| crystal | symmetry | theory | electron phonon coupling lambda | three lowest branches share of lambda [%] | superconducting temperature [K] | superconducting temperature anisotropic [K] | superconducting temperature by McMillan's formula [K] | superconducting temperature by Allen and Dynes formula [K] |
|---|---|---|---|---|---|---|---|---|
| Mo2 Pt1 Rh1 | Pmm2, no. 25 | DFT-r2SCAN | 0.37 | 25 | 0.18 | 0.37 | 0.21 | 0.21 |